free-standing Hf0.5Zr0.5O2 slab (parent phase: polar orthorhombic Pca21, orientation: (111), cation layers: 3), c-axis polarization, alternating hafnium and zirconium planes, H2O uptake of 4 per 45 Å² per side by LDA on r²SCAN+rVV10 geometries (remark: not checked against measurements) => energy of the parent bulk crystal relative to the bulk monoclinic (P21/c) phase 43.3 meV per cation
an N vacancy near the interface of pseudomorphic Al0.5Ga0.5N on GaN(0001), 6.2 Å into the GaN from interface 2, the N face, (000-1), of GaN against Al0.5Ga0.5N, at a site bonded to 4 Ga, Fermi level at the VBM of GaN, against N2 molecules by HISS (remark: one site in one model; not checked against measurements) => formation energy (q = +3) -0.66 eV, formation energy (q = +2) 0.25 eV, formation energy (q = +1) 1.09 eV, formation energy (q = 0) 4.72 eV, formation energy (q = -1) 8.39 eV
Σ85 (760)[001] symmetric tilt grain boundary in fcc Rh by RPBE (remark: not checked against measurements; a lower structure may exist; may depend on the cell's size) => work of separation of the interface 3.53 J m⁻²
N on O's site in amorphous In-Ga-Zn oxide (In:Ga:Zn = 2:1:3), at an O site originally bonded to Zn at 1.98 Å, Zn at 2.08 Å, In at 2.17 Å, In at 2.22 Å by DD-PBE0 (remark: a learned potential made the glass; not checked against measurements, and a related check on crystals missed; one site in one model) => V_O filling energy per ½N2 (charge 0 vacant, -1 occupied, ε_F at the CBM, negative if energy is released) -0.06 eV, V_O filling energy per ½N2 (charge +2 vacant, -1 occupied, ε_F at the CBM, negative if energy is released) -0.42 eV
the reaction NH3* + Br* → NH2* + HBr* on Mo(110) precovered with 6.2 Br per nm², 1.12 nm² cell by rev-vdW-DF2 (remark: this method missed its lab check on clean surfaces' barriers; the barrier may be too high, as the path starts above the reactants' lowest state) => E_a relative to separately adsorbed reactants 2.19 eV, E_TS − E(separately adsorbed products) 0.58 eV
reaction cyclo[CH(Si)CHCHCHCH]* → (Cp)* + Si* on Si-terminated hexagonal MoSi2(10-11) by optB88-vdW//rev-vdW-DF2 (remark: the same calculation in rev-vdW-DF2 missed its lab check) => barrier height from the adsorbed reactant to the transition state 1.20 eV
gas-phase reaction Ru(chd)(CO)2 + Si(OOH)(OSiH3)3 → RuH(OOSi(OSiH3)3)(chd)(CO)2, second reactant: a molecular model of a hydroperoxide; surface modeled: silica; chd: 1,3-cyclohexadiene by ωB97X-D3(BJ) (remark: a species has a lower, rearranged form) => charge on the ruthenium centre in the product by Hirshfeld partitioning 0.32 e
InGaZnO4 (amorphous, quench rate = 270 K/ps), In atom (neighbours O at 2.09, 2.10, 2.15, 2.18 and 2.27 Å; nearest metal Ga at 3.15 Å; 2.42 Å from the defect) at an O vacancy (charge +1; the missing O was bonded to 2 In and 2 Zn; nearest metals Zn at 1.8 Å, In at 2.0 Å, Zn at 2.1 Å, In at 2.4 Å and Ga at 3.4 Å) by LAK on r²SCAN geometries (remark: not checked against measurements; a learned potential made the glass; it may ionize in a larger cell; the isotropic part lacks core polarization; this form is never the stable one in HSE06) => a_iso(¹¹⁵In) 186 MHz, smallest-magnitude eigenvalue of the In-115 hyperfine matrix 181 MHz, ¹¹⁵In hyperfine interaction along the principal axis of second-strongest coupling 183 MHz, principal hyperfine parameter A_ii of ¹¹⁵In (largest in magnitude) 194 MHz